{"formula": "BeZrN2", "sg": "P63/mmc", "xc": "r2SCAN", "mean atomic volume [A^3/atom]": 12.6}